DFT results

When Zn3Se2Te (I-4m2) (+3% uniaxial strain along [100]) is calculated with WC, the median energy of the optical transitions is 4.636 eV.